According to ωB97M-V//ωB97X-D3(BJ), gaseous ZnMeCl (name: chloro(methyl)zinc) has a C 2p component of the MO emptied upon vertical ionization of 63 %, a Cl 3p component of the MO emptied upon vertical ionization of 20 %, a Zn 4s component of the MO emptied upon vertical ionization of 8 %, a fraction of the vertically ionized orbital outside the occupied free-atom shells of 5 % and an RMS radius of the vertically ionized orbital of 1.9 Å. At the scalar-relativistic CCSD(T) level, a pair of neutral Cu and Sn atoms in vacuum (lowest electronic state found, relative to the separated-atom limit) (remark: not checked against measurements) shows an interaction energy at a separation of 1.4 Å of 24.08 eV, an interaction energy at a separation of 1.5 Å of 14.83 eV, an interaction energy at a separation of 1.6 Å of 8.851 eV, an interaction energy at a separation of 1.8 Å of 2.175 eV, an interaction energy at a separation of 2 Å of -0.618 eV and an interaction energy at a separation of 2.2 Å of -1.682 eV. At the ωB97M(2) with measured sublimation enthalpies level, the reaction MoOCl4(g) + 2 CH3OH(g) → Mo(s) + 2 HCHO(g) + 1/2 O2(g) + 4 HCl(g) (remark: the same calculation in ωB97M-V missed its lab check) shows a heat of reaction at 298 K (ΔH) of 4.02 eV. At the DD-RSH-CAM level, Ti on Ge's site in diamond-cubic Ge [Fd-3m] (remark: a charge may not be stable; a further charge may be stable; this method missed its lab check) shows a q_min (lowest stable charge state) of -2 e. At the PBEsol level, Pca2₁ Hf0.5Zr0.5O2 with 6.25% Al on cation sites, compensated by vacancies on 1.56% of O sites ((001) film, -1% biaxial strain, one Hf15Zr15Al2O63 SQS, lowest-barrier unconstrained switching path found, 32 f.u.) (remark: not checked against measurements) shows a polarisation switching barrier of 29.8 meV per formula unit. At the ωB97M-V//ωB97X-D3(BJ) level, the gas-phase dissociation Me2CO⁺ → CH3CO + CH3⁺ (parent molecule: acetone) (remark: not checked against measurements) shows an energy change on dissociation at 0 K of 3.79 eV. According to HSE06 ΔSCF on r²SCAN+rVV10 geometries, a Zr atom (in C6H18N3Zr; bonded to 3 N, and to 3 O of the surface) of reacted Zr(NMe2)4 (split into C6H18N3Zr (on O and Zr) and C2H6N (on Zr)) on bare monoclinic ZrO2(-111) (coverage 0.75 per nm²) (remark: its lab check passed, but had no case like this; other products may be lower; less sure for a transition metal in a compound) has a Zr 3d5/2 binding energy shift relative to the substrate peak of -0.58 eV. According to r²SCAN+rVV10 on rescaled r²SCAN geometries, O bound to a monovacancy in W [Pm-3n] (lowest-energy W site) (remark: not checked against measurements) has a log₁₀(N_vac/N_host) for a trapped O fraction of 0.5 at T = 100 °C of -24.6, a log₁₀(N_vac/N_host) for a trapped O fraction of 0.5 at T = 400 °C of -13.8 and a log₁₀(N_vac/N_host) for a trapped O fraction of 0.5 at T = 800 °C of -8.9. At the ωB97M-V//r²SCAN+rVV10 level, the reaction Ru(tmm)(CO)2* + H2 → Ru(tmm)(CO)(H2)* + CO on amorphous Si3N4 with 4.3 NH2 and 4.3 NH per nm², carrying the product of Ru(tmm)(CO)3 → Ru(tmm)(CO)2* + CO (in-plane cell area 1.16 nm²) (remark: not checked against measurements; a lower path may exist; its edge-sharing tetrahedra may be unusually reactive; one patch of a glass that a learned potential made; the slab has a lower form) shows an activation barrier from the adsorbed state of 2.17 eV and a TS energy relative to separated reactants of 2.06 eV. At the r²SCAN+rVV10 level, BCl3 adsorbed on chlorinated monoclinic HfO2(-111), with 2.3 terminal Cl and 6.9 bridging Cl per nm² (coverage 0.76 per nm², intact) shows an E_def,surf of 0.00 eV, an adsorbate distortion energy of 0.00 eV, an adsorbate-slab interaction energy, excluding deformation energies of -0.35 eV, a nonlocal dispersion contribution to the adsorption energy of -0.24 eV, a ΔE_ZPE on adsorption of 0.01 eV and a highest harmonic ν̃ of the adsorbate of 956 cm-1. At the HSE06 on r²SCAN geometries level, a Ga atom (bonded to 5 O; 3.29 Å from the defect) at interstitial H (charge -1; as a hydroxyl; nearest metals Ga at 2.4 Å, Ga at 2.5 Å, Ga at 2.9 Å, In at 3.1 Å and Ga at 3.3 Å) in non-crystalline In–Ga–Zn oxide with [In]:[Ga]:[Zn] = 1:4:1 (remark: such values missed their lab check; a learned potential made the glass; metals trap two of the electrons, and in HSE06 such forms are almost never as stable as charge +1) shows a nuclear quadrupole coupling constant C_Q of ⁷¹Ga of 16.3 MHz. At the PBEsol level, monoclinic (P21/c) Hf0.25Zr0.75O2 with Ca on 3.12% of the cation sites and compensating vacancies on 1.56% of the O sites (stress-free, one quasi-random Zr24Hf7CaO63 cell) (remark: not checked against measurements) shows a one third of the trace of the optical dielectric tensor of 5.14. According to r²SCAN ΔSCF on r²SCAN+rVV10 geometries, a Cl atom (bonded to Al; one of 3 alike) of gaseous aluminium trichloride (AlCl3) (gas phase, single molecule) (remark: its lab check passed, but lacked some of these elements) has a Cl 2p3/2 CEBE (vs. vacuum, calibrated to one measured line) of 206.43 eV, a Cl 2p3/2 core-level shift with respect to H-bound Cl in gaseous HCl of -0.96 eV, a Cl 2p3/2 XPS shift due to initial-state effects, relative to H-bound Cl in HCl vapor of 0.00 eV and a final-state contribution to the Cl 2p3/2 core-level shift relative to Cl bonded to H in gas-phase HCl of -0.96 eV. At the ωB97X-D3(BJ) level, the gas-phase insertion transition state [SiCl(CH3)3···SiCl2]‡ leading to CH3SiCl(CH3)SiCl2CH3 (S = 0 pathway) shows a magnitude of the imaginary wavenumber of 344 cm-1 and a net charge of the first reactant fragment from Hirshfeld population analysis of 0.07 e. According to PBE0-D3(BJ), gaseous Ta(NMe2) has an energy of the quintet relative to the triplet of 12.9 kJ/mol and an energy of the BS singlet above the triplet of 30.2 kJ mol⁻¹. According to PBEsol, gadolinium-doped wurtzite AlN (16.7% of cation sites) ((0001)-oriented film at +3% biaxial strain, single Al40Gd8N48 special quasirandom structure, monodomain) (remark: not checked against measurements) has a piezoelectric stress constant e33 of 2.35 C m⁻², a piezoelectric stress constant e31 of -0.58 C m⁻², a piezoelectric stress constant e15 of -0.20 C m⁻² and an effective piezoelectric stress coefficient e31,f of a clamped film of -1.69 C m⁻².